DFT results

According to PBEsol on r2SCAN geometries, a Ca_{Nb} center in trigonal Nb₂N (diniobium nitride) in P-31m, #162 (element-rich limits at μ_i = μ_i(pure element) or where a vacancy formation energy reaches zero, other compounds neglected) (remark: not checked against measurements) has a solution energy of Ca under Nb-rich conditions, relative to bulk Ca of 1.60 eV and a solution energy of Ca under N-rich conditions, relative to bulk Ca of -0.01 eV.
At the r2SCAN+rVV10 on rescaled r2SCAN geometries level, P trapped at a vacancy of N in Ta2N in P-31m (the lowest of the inequivalent N sites, P next to 6 Ta, including the vacancy's formation, P taken from P2 gas, removed N referred to the pure element) (remark: not checked against measurements) shows a solution energy E_sol excluding zero-point energy of 2.35 eV and a solution energy including r2SCAN zero-point energy of 2.42 eV.
At the PBE0-D3(BJ) on r2SCAN+rVV10 geometries level, one triplet O2 molecule in amorphous Na2Si2O5 (at one cell's lowest site, centred 2.8 Å from the nearest atom of the undisturbed glass, closest contact O to Na 2.62 Å) (remark: not checked against measurements; a learned potential made the glass; the search can miss sites where the gas takes an electron or reacts) shows an E_sol (vs. free gas, < 0 if bound) of -0.04 eV.
According to r2SCAN, a Ga_{N} center in orthorhombic MoN (molybdenum mononitride) in Pnma, #62 (remark: not checked against measurements; the perfect host can distort, which makes this less sure) has a dissolution energy of Ga with bulk Ga and N₂ as reference states of 5.64 eV.
According to PBEsol on r2SCAN geometries, Na on Si's site in NbSi2 in P6222 (rich limits set by the pure elements or spontaneous vacancies, ignoring other compounds) (remark: not checked against measurements) has a solution energy of Na under Nb-rich conditions, relative to bulk Na of 2.55 eV and a solution energy of Na under Si-rich conditions, relative to bulk Na of 3.54 eV.
According to RPBE on r2SCAN geometries, a Be_{Ti} center in cubic TiN (titanium nitride) in Fm-3m, #225 (element-rich limits at μ_i = μ_i(pure element) or where a vacancy formation energy reaches zero, other compounds neglected) (remark: not checked against measurements) has a solution energy of Be under Ti-rich conditions, relative to bulk Be of 1.40 eV and a solution energy of Be under N-rich conditions, relative to bulk Be of -0.37 eV.
According to optB86b-vdW on r2SCAN geometries, a Gaᵢ center in hexagonal Ti₂AlC in P6₃/mmc, #194 (remark: not checked against measurements) has a solution energy of Ga relative to bulk Ga of 0.29 eV.
According to RPBE on r2SCAN geometries, interstitial Na in Ta2AlC in P63/mmc (remark: not checked against measurements; it pushes an atom of Al off its site) has a solution energy of Na relative to bulk Na of 4.80 eV.
At the r2SCAN level, the V_Ta–I complex in hexagonal TaN (tantalum nitride) in P-62m, #189 (most favorable of the nonequivalent Ta sites, I surrounded by 3 N and 1 Ta, counting the cost of creating the vacancy, chemical potentials of I from gaseous I2 and of Ta from its elemental phase) (remark: not checked against measurements) shows a solution energy E_sol excluding zero-point energy of 8.34 eV and an E_sol (with ZPE) of 8.36 eV.
According to r2SCAN, a La_{V} center in hexagonal V₂AlC (vanadium aluminum carbide) in P6₃/mmc, #194 (remark: not checked against measurements) has a heat of solution of lanthanum (references: bulk La and bulk V) of 5.26 eV.
According to RPBE on r2SCAN geometries, Cr on Ti's site in TiSi2 in Cmcm (remark: not checked against measurements) has a heat of solution of chromium (references: bulk Cr and bulk Ti) of 1.88 eV.
According to r2SCAN, a Ru_{Pd} center in hexagonal Pd₂Si (palladium silicide) in P-62m, #189 (energetically preferred site among the inequivalent ones) (remark: not checked against measurements) has a heat of solution of ruthenium (references: bulk Ru and bulk Pd) of 0.78 eV.
According to HSE06 on r2SCAN geometries, an extra Ir atom in amorphous TiSi2O6 (charge 0, mean over cells' lowest sites) (remark: not checked against measurements; a learned potential made the glass; the glass settled further in some cells) has an E_sol (ref. free Ir atom) of -2.92 eV.
According to DD-PBE0 on r2SCAN geometries, an extra Co atom in amorphous Ta2O5 (charge 0, mean over cells' lowest sites) (remark: not checked against measurements; a learned potential made the glass; charge or spin leaves the guest in some cells; an electronic state is unsure) has an E_sol (ref. free Co atom) of -1.80 eV.
According to PBE0-D3(BJ) on r2SCAN+rVV10 geometries, one Ne atom in amorphous InGaZnO4 (at one cell's lowest site, centred 1.12 Å from the nearest atom of the undisturbed glass, closest contact Ne to O 2.58 Å) (remark: not checked against measurements; a learned potential made the glass; bonds of the glass change) has an E_sol (vs. free gas, < 0 if bound) of 0.63 eV.
At the RPBE on r2SCAN geometries level, In on Si's site in NiSi2 in Fm-3m (remark: not checked against measurements) shows a heat of solution of indium (references: bulk In and bulk Si) of 0.96 eV.
According to r2SCAN+rVV10 on rescaled r2SCAN geometries, the V_Ru–N complex in tetragonal RuO₂ (ruthenium dioxide) in P4₂/mnm, #136 (N coordinated by 1 O, one O_Ru antisite, vacancy formation included, N from NH₃ releasing H₂, removed Ru referenced to elemental Ru) (remark: not checked against measurements; run without spin, though r2SCAN would give the crystal moments) has a solution energy E_sol excluding zero-point energy of 5.97 eV and a solution energy including r2SCAN zero-point energy of 5.59 eV.
According to DD-PBE0 on r2SCAN geometries, a single Cr atom inserted into an amorphous SiN:H network with 20 at.% H (net charge +3, Fermi energy at midgap, cell average over ground-state sites) (remark: not checked against measurements; the glass is a bond-switching model; the glass settled further in some cells; the guest binds to a flaw of the glass in some cells) has an E_sol (ref. free Cr atom) of 0.85 eV.
At the r2SCAN+rVV10 level, one CH4 molecule in amorphous GeS2 (at one cell's lowest site, centred 3.81 Å from the nearest atom of the undisturbed glass, closest contact H to S 3.12 Å) (remark: not checked against measurements; a learned potential made the glass) shows an E_sol (vs. free gas, < 0 if bound) of -0.33 eV and a zero-point energy correction to the solution energy of 0.03 eV.
At the r2SCAN level, an extra W atom in porous organosilicate glass (SiCOH) with two methyl groups to three Si (net charge 0, mean of per-cell minimum-energy sites) (remark: not checked against measurements; the glass is a bond-switching model) shows a solution energy relative to bulk W of 5.13 eV and an E_sol (ref. free W atom) of -2.80 eV.
At the r2SCAN level, a Bi-for-Al substitution in intermetallic NiAl in Pm-3m (chemical-potential range limited by precipitation of the pure elements or by vacancies forming spontaneously, without other compounds as competing phases) (remark: not checked against measurements) shows a solution energy of Bi under Ni-rich conditions, relative to bulk Bi of 2.43 eV and a solution energy of Bi under Al-rich conditions, relative to bulk Bi of 3.49 eV.
At the optB86b-vdW on r2SCAN geometries level, a K_{Si} center in cubic Ni₃Si (trinickel silicide) in Pm-3m, #221 (element-rich limits at μ_i = μ_i(pure element) or where a vacancy formation energy reaches zero, other compounds neglected) (remark: not checked against measurements) shows a solution energy of K under Ni-rich conditions, relative to bulk K of 4.52 eV and a solution energy of K under Si-rich conditions, relative to bulk K of 6.33 eV.
According to DD-PBE0 on r2SCAN geometries, amorphous SrTiO₃ with one added Co atom (net charge 0, mean of per-cell minimum-energy sites) (remark: not checked against measurements; a learned potential made the glass) has an E_sol (ref. free Co atom) of -1.35 eV.
According to RPBE on rescaled r2SCAN geometries, interstitial F in Nb4N3 in I4/mmm (most stable site, F taken from F2 gas) (remark: not checked against measurements; the lowest interstitial has a host atom off its site, which may take a high barrier to reach) has a solution energy E_sol excluding zero-point energy of -0.66 eV and a solution energy including r2SCAN zero-point energy of -0.65 eV.